At the rev-vdW-DF2 level, the band of the symmetric C-H stretch of CH3 bonded to N (4 modes per cell) at the reacting site after the step O-SiMe3* + ZrCp(NMe2)3 → O-Zr(C5H5)(NMe2)2* + SiMe3(NMe2) (earlier: SiMe3(NMe2) binds at O-H and loses NMe2 as HNMe2) on α-cristobalite SiO2(101) with 4.9 single silanols per nm² (1.6 nm² cell) (remark: the product may have lower forms) shows a mean length of the stretching bonds of 1.109 Å.
According to rev-vdW-DF2, the band of the N-H stretch of weakly hydrogen-bonded NH bonded to two Si (3 modes per cell) at the reacting site before the step N-H* + HfBr4 → N-HfBr3* + HBr on β-Si3N4(0001) covered with NH2 (6.0 nm⁻²) and NH (6.0 nm⁻²) (1.5 nm² cell) has a mean length of the stretching bonds of 1.032 Å.